First-principles data

Q: What does DFT-PBE give for Mn replacing Fe in FeNbO4 (ferric niobate) (F222, orthorhombic) (1 of 8 replaced)?
A: The unit-cell parameter a is 5.459 Å, the unit cell dimension b is 5.460 Å, the cell length c is 10.11 Å, the mean dopant-site bond length (CN = 6) is 2.038 Å and the volume change per atom is -0.007 %.